When Cu11 Sr1 (I41/amd, #141) is calculated with r²SCAN, the density of states at the Fermi level is 0.31 per eV per atom.

We ran r²SCAN on N1 Re1 Tc2 (P-6m2, #187) and found that its enthalpy of formation is -0.23 eV/atom.